Simulation summary

PbPd2Ce2 in P4/mbm, (100) slab, film thickness 7.8 Å by PBEsol → E_vac − E_F 2.90 eV
In8PAs7 in Pmm2, substitutional Si impurity at the As site (Si_As) (site 5 of 5), substitution level 1/14 by LDA → theoretical gap between the highest occupied and lowest unoccupied levels 0.000 eV
Ba4H4Se4I3Br in Cm by r²SCAN (remark: doubtful) → m_e* 0.73 m_e
Ga6Pt4Ca in P-6m2, substitutional Hg impurity at the Ga site (Hg_Ga) (5-fold site), substitution level 1/18 by r²SCAN → a-axis lattice constant 7.383 Å, c 4.006 Å, mean dopant-site bond length (CN = 5) 2.742 Å, change in cell volume per atom 1.344 %
SnLiRbF6 in P312, neutral H in an interstitial position (H_i), 27-site supercell by N12 → net spin magnetic moment per cell 1 μ_B, maximum local spin moment 0.365 μ_B
GeTiTe3 in R-3 by MS-PBEl (remark: doubtful) → spin polarization near the Fermi level 66.56 %
HfRh2Ga in P4/mmm, neutral N interstitial, 32-atom cell, from the pure elements by r²SCAN+SOC (remark: doubtful: it includes the strain energy of another functional's geometry) → formation energy E_f 0.38 eV
double perovskite OsScCa2O6, (010) slab, film thickness 11.2 Å by PBEsol (remark: not the ground state) → net spin moment 0.30 μB per atom
Ga4Au2Sr3 in C2/m, (010) slab, film thickness 4.5 Å by r²SCAN → average nearest-neighbor distance 2.737 Å, distance between the top and bottom atomic planes of the slab 2.853 Å, shortest interatomic distance 2.550 Å
BiSc2Se in R3m by PET-OMAD-S (machine-learned potential) → lowest zone-center optical phonon frequency (negative if imaginary) 98.44 1/cm
Ti3TaSr4O12 in Im-3m, neutral Ti-on-Sr antisite (Ti_Sr), 40-site supercell by PBEsol → density of states N(E) averaged over approximately E_F ± 0.4 eV 0.396 states/eV per atom
ZnCdO2 in Cmc21, (010) slab, film thickness 6.3 Å by HSEsol (remark: doubtful: this k-mesh is coarse for a metal) → CBM depth below vacuum 4.63 eV
CaIrO3-type magnesium metasilicate, substitutional Bi impurity at the Si site (Bi_Si), doped with 8.33% bismuth by evGW0@r²SCAN → theoretical maximum bandgap in the neighbourhood of the Fermi energy 2.463 eV, theoretical gap between the highest occupied and lowest unoccupied levels 2.248 eV; vs experiment: undoped MgSiO3 (enstatite, Pbca): band gap 8.8 eV (300 K, normal-incidence specular reflectance)
CrMnRuSb in F-43m, (110) surface, 6.5 Å film by PBEsol (remark: doubtful: the cells may be in different spin or electronic states, so their differences needn't come from the stated change) → net spin moment 1.65 μB per atom
CrSi (chromium monosilicide) in P4/nmm, (001) slab, film thickness 10.3 Å by LDA → density of states N(E) averaged over approximately E_F ± 0.2 eV 0.837 states/eV per atom, spin polarization near the Fermi level -17.06 %, maximum local spin moment 2.094 μ_B
Zr2HfS6 in P-31m by HSE06+D3(BJ) (remark: doubtful: it includes the strain energy of another functional's geometry) → formation energy -1.84 eV atom⁻¹